Computed values

1. orthorhombic MoWZr₄C₂N₂ in Pmma, (0 0 1)-oriented surface: r²SCAN electron work function 2.3 eV
2. La3SnC in Pnma, (102) surface: r²SCAN electron work function 3.2 eV